{"formula": "gas-phase dissociation HfCl3(NiPr2)⁺ → HfCl3 + NiPr2⁺ (rearranged)", "xc": "ωB97M-V//ωB97X-D3(BJ)", "remark": "not checked against measurements", "energy of dissociation at 0 K [eV]": 1.19}
{"formula": "amorphous mixed oxide of indium, gallium and zinc in the atomic proportions 2:1:1", "case": "O atom (bonded to 2 In and 1 Ga; 2.92 Å from the defect) at interstitial H (charge -1; as a hydroxyl; nearest metals Zn at 2.5 Å, Ga at 2.8 Å, In at 2.8 Å, In at 3.0 Å and In at 3.0 Å)", "xc": "HSE06 on r²SCAN geometries", "remark": "such values missed their lab check; a learned potential made the glass; it may ionize in a larger cell; metals trap two of the electrons, and in HSE06 such forms are almost never as stable as charge +1", "¹⁷O quadrupole coupling constant (C_Q) [MHz]": 5.73}
{"formula": "the transition state for diffusion of O into the Al-terminated θ-CuAl2(001) surface", "case": "1.4 O atoms/nm², between its most stable site up to 2.15 Å deep and that 2.15 to 5 Å deep", "xc": "rev-vdW-DF2", "height h of O above the top atoms of the bare surface [angstrom]": -2.43, "O–Al nearest-neighbour distance [angstrom]": 1.77, "net Bader charge of O [e]": -1.73}
{"formula": "(32-54) twin boundary of TaN in its WC-type structure", "xc": "DFT (PBEsol)", "remark": "not checked against measurements", "GB energy [J/m^2]": 3.212}
{"formula": "vacancy-compensated Sr-doped Pca2₁ ZrO2, Sr on 3.12% of cation sites and vacancies on 1.56% of O sites", "case": "(001) film at -3% biaxial strain, one quasi-random Zr31SrO63 cell, lowest unconstrained path found for polarization reversal in 32 formula units", "xc": "r²SCAN+rVV10", "remark": "not checked against measurements; the path passes a structure below both polar states", "polarization switching barrier [meV per formula unit]": 21.2}
{"formula": "amorphous mixed oxide of indium, gallium and zinc in the atomic proportions 3:1:2", "case": "O atom (bonded to 4 In at 2.12 to 2.22 Å), defect-free, quenched sample 7", "xc": "r²SCAN with semicore states", "remark": "such values missed their lab check; a learned potential made the glass", "¹⁷O quadrupole coupling constant (C_Q) [MHz]": -1.98}
{"formula": "dissociation of adsorbed HF into adsorbed F and H on Ir(111)", "xc": "RPBE//rev-vdW-DF2", "remark": "not checked against measurements", "energy of reaction with all species adsorbed separately [eV]": 0.15}
{"formula": "Ni-terminated δ-Ni2Si(100) with Mo substituted for one Si atom 0.6 Å below the surface", "case": "axes b < a < c", "xc": "r²SCAN+rVV10 on rescaled rev-vdW-DF2 geometries", "remark": "the same calculation in rev-vdW-DF2 missed its lab check on pure metals; the clean slab may be magnetic", "substitution energy E_sub (Mo on the Si site, elemental solid reference states) [eV]": 2.77}
{"formula": "free-standing (011) slab of polar orthorhombic (Pca21) HfO2 with 6 cation layers", "case": "polar axis c, with 1 × (OH⁻ added on the positive face and H⁺ added on the negative face) per 37 Å² cell", "xc": "one-shot HSE06 on r²SCAN+rVV10 orbitals and geometries", "remark": "not checked against measurements; sensitive to the arrangement of H; the k-mesh can miss a band edge", "ionization energy at the positive polar face [eV]": 7.71, "IP (P⁻ surface) [eV]": 6.52, "electron affinity χ of the positively poled surface [eV]": 2.41, "electron affinity (negative polarization face) [eV]": 1.22, "calculated band gap (counting any surface states) [eV]": 5.30}
{"formula": "amorphous In-Ga mixed oxide with a molar In-to-Ga ratio of 1:5", "case": "Ga atom (bonded to 4 O; 3.71 Å from the defect) at interstitial H (charge +1; as a hydroxyl; nearest metals Ga at 2.4 Å, Ga at 2.5 Å, In at 2.7 Å, Ga at 2.8 Å and Ga at 3.0 Å)", "xc": "r2SCAN meta-GGA", "remark": "not checked against measurements; a learned potential made the glass; without the cell's charged background, about 0.2 eV higher per unit of positive charge; with the core hole its sign may differ", "initial-state Ga 1s binding energy relative to the average for gallium in the defect-free film [eV]": 0.15, "Ga 1s binding energy shift in the initial-state approximation, relative to the same atom without the defect [eV]": 0.04}
{"formula": "aniline adsorbed on bare β-Si3N4(0001)", "case": "coverage 0.67 per nm², intact", "xc": "r²SCAN+rVV10", "remark": "the surface is metastable, as it has a lower form", "d_min(C_ads-Si_surf) [angstrom]": 1.84, "d_min(N_ads-Si_surf) [angstrom]": 1.88, "d_min(C_ads-N_surf) [angstrom]": 1.49, "maximum change in C–C bond length upon adsorption [angstrom]": 0.180, "largest change in C–N bond distance upon adsorption [angstrom]": 0.071, "largest change in N–H bond distance upon adsorption [angstrom]": 0.018}
{"formula": "Σ19 [-111] symmetric tilt grain boundary with (532) boundary planes in RhAl (CsCl structure)", "xc": "r2SCAN meta-GGA", "radius of the largest empty sphere, measured to the nearest atom center [angstrom]": 2.10}
{"formula": "H-covered Si(110) surface, apart from the reacting sites", "case": "reaction BH3(g) → BH2* + H* (dissociative adsorption) at two bonded surface atoms (bare Ge and bare Ge), 1.25 nm² cell", "xc": "HSE06-D3(BJ)//r²SCAN+rVV10 with a CCSD(T) cluster correction", "remark": "r2SCAN+rVV10 missed its lab check on barriers", "transition-state energy relative to the adsorbed state [eV]": 0.00, "transition state energy with respect to the isolated reactants [eV]": -1.15, "activation energy of the reverse reaction [eV]": 0.37}
{"formula": "ordered Hf0.5Zr0.5O2", "sg": "Pc, No. 7", "case": "lanthanum atom occupying a zirconium lattice site, polar orthorhombic phase, Hf and Zr in alternate (001) planes, charge +1, spin 1, about C1 symmetry, nucleus: O with 1 Zr at 2.02 Å, 1 Hf at 2.13 Å, 1 O at 2.31 Å and 1 La at 2.51 Å, 2.31 Å from the atom with the most spin", "xc": "r²SCAN on HSE06 geometries", "remark": "a lower, rearranged state exists; the defect's images may have set the spin's place; in a test radical the isotropic part was over 25% off the all-electron value", "isotropic hyperfine interaction with the oxygen-17 nucleus [MHz]": -28.8, "anisotropic ¹⁷O hyperfine coupling constant b (A∥ = a + 2b) [MHz]": -28.1}
{"formula": "wurtzite ZnO with tin substituted on 4.17% of cation sites and a compensating cation-vacancy concentration of 4.17% of cation sites", "case": "stress-free, one quasi-random Zn44Sn2O48 cell, single domain", "xc": "r²SCAN+rVV10", "clamped-ion term e33^(0) [C m⁻²]": -0.56, "piezoelectric tensor component e33, internal-displacement contribution [C m⁻²]": 2.35, "clamped-ion C33 [GPa]": 295}
{"formula": "Si-terminated IrSi(011) slab (axes b < a < c) carrying adsorbed SiI", "xc": "optB88-vdW//rev-vdW-DF2", "remark": "the same calculation in rev-vdW-DF2 missed its lab check; an adsorbate has partly split; some starts fell apart, so it may be short-lived", "formation energy taking SiH4(g), HI(g) and H2(g) as reference states [eV]": -1.93}
{"formula": "amorphous In-Ga-Zn oxide (In:Ga:Zn = 1:1:2)", "case": "O atom (bonded to 1 In and 3 Zn; to 1 In and 2 Zn without the defect; 2.41 Å from the defect) at interstitial H (charge -1; as H on metal; nearest metals In at 1.8 Å, In at 2.0 Å, In at 2.9 Å, Zn at 3.0 Å and Zn at 3.0 Å)", "xc": "r2SCAN meta-GGA", "remark": "not checked against measurements; a learned potential made the glass; usually not the lowest form at this charge; includes a lasting rearrangement of the glass; without the cell's charged background, about 0.2 eV higher per unit of positive charge; with the core hole its sign may differ", "initial-state O 1s binding energy relative to the average for oxygen in the defect-free film [eV]": -0.30, "O 1s binding energy shift in the initial-state approximation, relative to the same atom without the defect [eV]": -0.13}
{"formula": "electron-impact cracking of Y(OH)2 gas to Y(OH)⁺ + OH + 2e⁻", "xc": "r²SCAN-D4//ωB97X-D3(BJ)", "remark": "not checked against measurements", "thermochemical threshold at 0 K [eV]": 11.06}
{"formula": "PH3 adsorbed on Ru/Si-terminated CsCl-type RuSi(110)", "xc": "detailed balance with unit sticking on r²SCAN+rVV10//rev-vdW-DF2", "remark": "the same calculation in rev-vdW-DF2 missed its lab check on binding energies; some starts fell apart, so it may be short-lived", "base-10 logarithm of the desorption rate constant in s⁻¹ at 200 °C": -0.5, "base-10 logarithm of the desorption rate constant in s⁻¹ at 300 °C": 2.3, "base-10 logarithm of the desorption rate constant in s⁻¹ at 400 °C": 4.2}
{"formula": "the gas-phase reaction SiH4 + H2O → SiH3(OH) + H2", "xc": "transition-state theory on r²SCAN-D4//PBE0-D3(BJ)", "remark": "not checked against measurements; the barrier from the reactants' complex may be much higher", "lg(k′/s⁻¹) at 200 °C and 100 Pa coreactant partial pressure, pseudo-first-order": -11.6, "lg(k′/s⁻¹) at 300 °C and 100 Pa coreactant partial pressure, pseudo-first-order": -8.8, "lg(k′/s⁻¹) at 400 °C and 100 Pa coreactant partial pressure, pseudo-first-order": -6.9}
{"formula": "nitrogen substituting for oxygen in amorphous indium zinc oxide with In:Zn = 1:2", "case": "at an O site originally bonded to Zn at 1.86 Å, Zn at 1.90 Å, Zn at 1.90 Å", "xc": "r2SCAN meta-GGA", "remark": "a learned potential made the glass; not checked against measurements, and a related check on crystals missed; a single hole may be bound too weakly; one site in one model", "transition level ε(+1/0) measured down from the CBM [eV]": 0.42, "transition level ε(0/−1) measured down from the CBM [eV]": 0.05, "transition level ε(+1/0) measured from the VBM [eV]": 0.69, "transition level ε(0/−1) measured from the VBM [eV]": 1.06}
{"formula": "reaction cyclo[CCHCHCHCH]* → cyclo[CCCHCHCH]* + H* on Mo/Si-terminated tetragonal MoSi2(110)", "xc": "harmonic transition-state theory on RPBE//rev-vdW-DF2", "lg(k_fwd/s⁻¹) at 200 °C": 10.6, "lg(k_fwd/s⁻¹) at 300 °C": 11.2, "lg(k_fwd/s⁻¹) at 400 °C": 11.7, "log₁₀(k_−1/s⁻¹), reverse step, per site with θ = 1 for each reacting adsorbate, T = 300 °C": 5.8}
{"formula": "isolated system of one neutral beryllium atom and one neutral germanium atom", "case": "lowest electronic state found, spin-unrestricted", "xc": "scalar-relativistic r²SCAN", "excess of α over β electrons at an interatomic distance of 0.1 Å": 0.00, "excess of α over β electrons at an interatomic distance of 0.125 Å": 0.00, "excess of α over β electrons at an interatomic distance of 0.15 Å": 0.00, "excess of α over β electrons at an interatomic distance of 0.2 Å": 0.00, "excess of α over β electrons at an interatomic distance of 0.25 Å": 0.00, "excess of α over β electrons at an interatomic distance of 0.3 Å": 0.00}
{"formula": "hydroxylated m-ZrO2(-111) with 4.5 × 10¹⁴ bridging OH/cm²", "case": "reaction O-H* + Hf(NMe2)4 → O-Hf(NMe2)3* + HNMe2 (Hf(NMe2)4 = tetrakis(dimethylamido)hafnium) at a full inhibitor layer of trimethoxy(propyl)silane (bound by Si(nPr)(OMe)3 + H* → SiC5H13O2* + CH4O; 2.3 per nm²), 1.33 nm² cell, gas at 10 Pa", "xc": "transition-state theory on optB88-vdW//r²SCAN+rVV10", "remark": "not checked against measurements; from a constrained structure, not a true saddle; the final products' energy is unknown; with estimated vibrations", "log10(net TOF / s⁻¹) at 150 °C, without competing reactions": -45.7, "log10(net TOF / s⁻¹) at 250 °C, without competing reactions": -38.6, "log10(net TOF / s⁻¹) at 350 °C, without competing reactions": -33.7}